{"formula": "unimolecular decomposition of ZrH2F2(g) to ZrH2F(g) and F(g)", "xc": "B2GP-PLYP-D3(BJ)//ωB97X-D3(BJ)", "remark": "not checked against measurements", "0 K bond dissociation energy [eV]": 6.91}
{"formula": "an α-In2Se3-type monolayer of Ga2S3", "case": "at +2% biaxial strain, relaxed from a polar start, fourfold metal below and sixfold above", "xc": "DFT (r2SCAN)", "remark": "not checked against measurements", "valence band edge E_v relative to the vacuum above the top surface [eV]": -7.266, "CBM vs. vacuum (top surface) [eV]": -5.237}
{"formula": "monoclinic zirconia", "sg": "P2_1/c, No. 14", "case": "lead at the zirconium position (PbZr), atoms exchanged with reservoirs of the pure elements", "xc": "rev-vdW-DF2 with HSE06 band edges", "remark": "not checked against measurements", "defect formation energy at mid-gap [eV]": 8.50, "lowest-formation-energy charge state at midgap [e]": 0.00}
{"formula": "the Sc adatom on Sc/Si-terminated CrB-type ScSi(001)", "case": "ideal cut", "xc": "DFT (r2SCAN)", "remark": "this method missed its lab check on pure metals' adatoms; may include the magnetism of the slab's underside; uses lower magnetic states in which it wasn't relaxed", "migration energy E_m for motion along [100] [eV]": 1.32, "Q_∥ (E_f + E_m) for diffusion parallel to [100], stoichiometric crystal at 300 °C [eV]": 2.83, "E_m⊥, migration barrier perpendicular to the [100] direction [eV]": 1.71, "diffusion activation energy Q = E_f + E_m across [100], stoichiometric crystal at 300 °C [eV]": 3.22}